Formula & Case & Theory & Remark & Sn–O distance (attacked atom to leaving atom) [angstrom] & Internuclear distance r between the target tin and the molecule's hydrogen atom that attacks it [angstrom] & H–H separation between the attacking and transferring atoms of the molecule [angstrom] & O(leaving)–H(transferred) distance [angstrom] \\
\hline
non-crystalline ZnSnO$_3$ & reaction Sn-O + H2 → Sn-H + H-O of one molecule with one Sn-O bond, at one 2.18 Å bond picked as typical, with the attacked Sn bonded to 6 O, and the leaving O to 1 Zn and 2 Sn at angles of 96° and 118° to the bond, in the product & r2SCAN+rVV10 & a learned potential made the glass; reducing the cations instead may be far more favourable; the molecule falls apart with no barrier & 3.41 & 1.66 & 2.92 & 0.99 \\